First-principles data

crystal; symmetry; system; method; remark; result
Cs3SiF7; P4/mbm; -; r²SCAN; -; isochoric specific heat capacity (298 K) 0.409 J/g·K
Cd2Sn2As3P; C2, #5; -; r2SCAN + SOC; The undoped crystal's own electrons and holes change the coefficient by 10 μV/K or more up to 10¹⁸ per cm³ at 300 K, up to 10¹⁹ at 600 K and up to 10¹⁹ at 900 K, and the second set's often at heavier doping and lower temperature too. Those values, of which some even have their sign reversed, hang on the gap, and on giving electrons and holes the same relaxation time. r2SCAN usually makes a gap too narrow. HSE06 gives these bands a gap of 0.50 eV; "Seebeck coefficient α (undoped, direction of maximum σ, T = 300 K) -203 μV/K; Seebeck coefficient α (undoped, direction of maximum σ, T = 600 K) -118 μV/K; Seebeck coefficient α (undoped, direction of maximum σ, T = 900 K) -85 μV/K; Seebeck coeff. (intrinsic, 2nd most conductive direction, 300 K) -233 μV/K; Seebeck coeff. (intrinsic, 2nd most conductive direction, 600 K) -127 μV/K; Seebeck coeff. (intrinsic, 2nd most conductive direction, 900 K) -94 μV/K"
KAuTe; P6_3/mmc, #194; holes; r2SCAN + SOC; The undoped crystal's own electrons and holes change the coefficient by 10 μV/K or more up to 10²⁰ per cm³ at 300 K, up to 10²⁰ at 600 K and up to 10²⁰ at 900 K, and the second set's often at heavier doping and lower temperature too. Those values, of which some even have their sign reversed, hang on the overlap, and on giving electrons and holes the same relaxation time. r2SCAN can close a real gap; "maximum S²σ/τ at room temperature 6.6 ×10¹⁰ W/(m K² s); maximum S²σ/τ at 600 K 22 ×10¹⁰ W/(m K² s); maximum S²σ/τ at 900 K 38 ×10¹⁰ W/(m K² s)"
ZrGeTeSe3; Cmc2_1, #36; -; r2SCAN + SOC; The undoped crystal's own electrons and holes change the coefficient by 10 μV/K or more up to 10¹⁸ per cm³ at 600 K and up to 10¹⁹ at 900 K, and the second set's often at heavier doping and lower temperature too. Those values hang on the gap, and on giving electrons and holes the same relaxation time. r2SCAN usually makes a gap too narrow. HSE06 gives these bands a gap of 0.86 eV; "Seebeck coefficient S_a of the undoped material at room temperature -522 μV/K; Seebeck coefficient S_a of the undoped material at 600 K -280 μV/K; Seebeck coefficient S_a of the undoped material at 900 K -185 μV/K; Seebeck tensor component S_bb at room temperature without doping 215 μV/K; Seebeck tensor component S_bb at 600 K without doping 153 μV/K; Seebeck tensor component S_bb at 900 K without doping 139 μV/K"
NaTaN2; R-3m, #166; -; r²SCAN; -; "formation energy relative to the convex hull 0.0 meV atom⁻¹; cohesive energy 5.77 eV/atom; density ρ 8.10 g/cc; DFT+SOC formation energy -1.113 eV/atom"
wolframite-type magnesium molybdate; P2/c, #13; O 1s; HSE; -; BE relative to the VBM 526.51 eV
Mg3Sb2 (magnesium antimonide); P-3m1, #164; holes; HSE06 + SOC; -; "absolute Seebeck coefficient S(T = 300 K) at doping level N = 1e+18 cm⁻³ 368 μV/K; absolute Seebeck coefficient S(T = 300 K) at doping level N = 1e+19 cm⁻³ 185 μV/K; absolute Seebeck coefficient S(T = 300 K) at doping level N = 1e+20 cm⁻³ 58 μV/K"
orthorhombic perovskite zinc metagermanate; -; mobile electrons; HSE06 + SOC; -; "maximum S²σ/τ at room temperature 2.1 ×10¹⁰ W/(m K² s); maximum S²σ/τ at 600 K 5.9 ×10¹⁰ W/(m K² s); maximum S²σ/τ at 900 K 11 ×10¹⁰ W/(m K² s)"
LaAs2 (lanthanum diarsenide); P2_1/c, #14; holes; r2SCAN + SOC; The undoped crystal's own electrons and holes change the coefficient by 10 μV/K or more up to 10¹⁸ per cm³ at 300 K, up to 10¹⁹ at 600 K and up to 10²⁰ at 900 K, and the second set's often at heavier doping and lower temperature too. Those values, of which some even have their sign reversed, hang on the gap, and on giving electrons and holes the same relaxation time. r2SCAN usually makes a gap too narrow. HSE06 gives these bands a gap of 0.37 eV; "absolute Seebeck coefficient S(T = 600 K) at doping level N = 1e+18 cm⁻³ 17 μV/K; absolute Seebeck coefficient S(T = 600 K) at doping level N = 1e+19 cm⁻³ 256 μV/K; absolute Seebeck coefficient S(T = 600 K) at doping level N = 1e+20 cm⁻³ 199 μV/K; absolute Seebeck coefficient S(T = 600 K) at doping level N = 1e+21 cm⁻³ 82 μV/K"
C6H6AgBF4N4; Pc, #7; mobile electrons; r2SCAN + SOC; -; "absolute Seebeck coefficient S(T = 300 K) at doping level N = 1e+18 cm⁻³ -685 μV/K; absolute Seebeck coefficient S(T = 300 K) at doping level N = 1e+19 cm⁻³ -487 μV/K; absolute Seebeck coefficient S(T = 300 K) at doping level N = 1e+20 cm⁻³ -287 μV/K; absolute Seebeck coefficient S(T = 300 K) at doping level N = 1e+21 cm⁻³ -87 μV/K"
CaSn4Te5; Immm, #71; mobile electrons; HSE06 + SOC; -; "absolute Seebeck coefficient S(T = 900 K) at doping level N = 1e+18 cm⁻³ -38 μV/K; absolute Seebeck coefficient S(T = 900 K) at doping level N = 1e+19 cm⁻³ -344 μV/K; absolute Seebeck coefficient S(T = 900 K) at doping level N = 1e+20 cm⁻³ -223 μV/K; absolute Seebeck coefficient S(T = 900 K) at doping level N = 1e+21 cm⁻³ -120 μV/K"
Rb2CO3 (rubidium carbonate); P2_1/c, #14; holes; r2SCAN + SOC; The holes are so heavy that they may hop rather than move in bands, which the calculation assumes; "absolute Seebeck coefficient S(T = 900 K) at doping level N = 1e+18 cm⁻³ 828 μV/K; absolute Seebeck coefficient S(T = 900 K) at doping level N = 1e+19 cm⁻³ 630 μV/K; absolute Seebeck coefficient S(T = 900 K) at doping level N = 1e+20 cm⁻³ 431 μV/K; absolute Seebeck coefficient S(T = 900 K) at doping level N = 1e+21 cm⁻³ 229 μV/K"
AcBrClF; R3m; at 600 K; r2SCAN+rVV10; -; "lattice thermal conductivity along the a axis within a single 100 nm grain 1.3 W m⁻¹ K⁻¹; b-axis lattice thermal conductivity of a single 100 nm grain 1.3 W m⁻¹ K⁻¹; lattice thermal conductivity κ_L of an individual 100 nm crystallite along the c axis 0.26 W m⁻¹ K⁻¹"
ordered Sn0.25Ge0.75S; Pm, #6; at 600 kelvin; r2SCAN+rVV10; -; "median phonon group velocity (heat-carrying modes, κ_max direction) 1.7 km s⁻¹; median relaxation time of heat-carrying phonons along the highest-κ direction 3.8 ps"
Na2PdO3; C2/m, #12; -; r²SCAN; without LO-TO splitting; highest phonon wavenumber at q = 0 (without LO–TO splitting) 554 cm⁻¹
AgHg2AlSe4; I-42m; -; r2SCAN and r2SCAN+rVV10; -; "high-frequency relative permittivity 8.96; refractive index (RI) 2.99; birefringence magnitude 0.009; reflectivity below the band gap 0.249; electronic polarisability 36.8 Å³ per formula unit; highest infrared-active longitudinal optical mode frequency 361 cm⁻¹"